Task: estimate the DFT (PBEsol) result for NbZr2C (space group Cmcm, orthorhombic) ((010) biaxial strain, ε = +1%).
Answer: frequency of the lowest Γ-point optical mode (negative values denote imaginary frequencies) 48.70 1/cm